Calculations on W$_2$TaN$_3$ (#186) with DFT-HSE06 (remark: doubtful: it includes the strain energy of another functional's geometry) yield an enthalpy of formation of -0.2 eV/atom.